{"compound": "α-TeO2", "space_group": "P41212, no. 92", "system": "(112) surface plane", "method": "r²SCAN+U+rVV10", "specific surface energy [J/m2]": 0.7}